DFT results

MgZn3Se2Te2 in Cm; MS0 (remark: doubtful: it includes the strain energy of another functional's geometry); E_f -0.7 eV/atom
LaIn2Al in P4/mmm; HSE06; theoretical electronic band gap 0.0 eV
Ti2CN4 in P-3m1; r2SCAN; E_f -1.0 eV/atom
WNi3 in P6_3/mmc; AM05; atomic volume 11 Å3/atom
γ-dinickel orthosilicate, +3% biaxial strain parallel to (111), zero out-of-plane strain; HSE06; theoretical electronic band gap 4.4 eV
Ga3AlP2N2 in Amm2; PBEsol; lowest Γ-point phonon frequency excluding acoustic modes (imaginary reported as negative) 96.05 cm⁻¹
CaZnCdGaAl in C2; BEEF-vdW; average DOS within approximately ±0.4 eV of the Fermi level 0.339 states/eV per atom; ΔH_mix relative to CaZn2GaAl (Imm2) and CaCd2GaAl (Imm2) 15.47 meV per atom
Tl2PbICl3 in Cm; SevenNet-0 (machine-learned potential); Debye temperature derived from elastic moduli 71.57 K